Calculated properties

| Formula | Space group | Theory | Nearest-neighbour Zr–P distance [Å] | Nearest-neighbour Np–P distance [Å] |
|---|---|---|---|---|
| Np3ZrP4 | Cmmm, #65 | r2SCAN meta-GGA | 2.72 | 2.81 |